Compound	Space group	Method	Eg (r2SCAN, no SOC) [eV]
LiAcNI	R3m	r²SCAN	1.96
Ra3SrZn2W2O12	R3m	r²SCAN	3.42
Cs3RbK4Cl8	R-3m	r²SCAN	5.63
LiGaCl4 (lithium tetrachlorogallate)	I-4	r²SCAN	5.30
Rb3AgMg2Cl8	P-3m1	r²SCAN	4.17
Cs2Rb2CdP2	R-3m	r²SCAN	0.99
NaYSiS4	P21	r²SCAN	3.13
CdHf2TeO8	Cmmm	r²SCAN	2.75